- H_i in low-density a-InGaZnO₄ (ρ = 5.53 g/cm³), S6 (168-atom structural model): r2SCAN + transition-state theory (remark: a learned potential made the glass; the activation energy is too high, to judge by measurements) log10 of the defect diffusivity in cm²/s, charge +1, 100 °C -19.3, log10 of the defect diffusivity in cm²/s, charge +1, 200 °C -15.8, log10 of the defect diffusivity in cm²/s, charge +1, 300 °C -13.5, log10 of the defect diffusivity in cm²/s, charge +1, 400 °C -11.9
- interstitial H in non-crystalline In-Si oxide of metal ratio In:Si = 5:1, S2 (155-atom structural model): HSE06 + transition-state theory with r2SCAN prefactors (remark: a learned potential made the glass; the activation energy is too high, to judge by measurements on In-Ga-Zn oxides) log10 of the defect diffusivity in cm²/s, charge +1, 100 °C -18.5, log10 of the defect diffusivity in cm²/s, charge +1, 200 °C -14.9, log10 of the defect diffusivity in cm²/s, charge +1, 300 °C -12.5, log10 of the defect diffusivity in cm²/s, charge +1, 400 °C -10.9
- interstitial H in non-crystalline In-Ti oxide of metal ratio In:Ti = 5:1, S4 (155-atom structural model): DD-PBE0 + transition-state theory with r2SCAN prefactors (remark: a learned potential made the glass; the activation energy is too high, to judge by measurements on In-Ga-Zn oxides) log10 of the defect diffusivity in cm²/s, charge +1, 100 °C -15.1, log10 of the defect diffusivity in cm²/s, charge +1, 200 °C -12.2, log10 of the defect diffusivity in cm²/s, charge +1, 300 °C -10.3, log10 of the defect diffusivity in cm²/s, charge +1, 400 °C -9.1